First-principles data

Within MACE-MPA-0 (machine-learned potential), Cd incorporated on the In sublattice (site 1 of 3) in ordered In₀.₃₇₅Ga₀.₆₂₅As in Pm (1/6 substitution) is found to have a substitution energy of 0.25 eV.